At the PET-OMat-S (machine-learned potential) level, Ti2PdPtGe2 (P-4m2) shows a mean atomic volume of 17.8 Å^3/atom.
At the PET-OMat-S+D3(BJ) (machine-learned potential) level, Al₇As₄Sb₃ (R3m) shows a mean atomic volume of 25.4 Å^3/atom.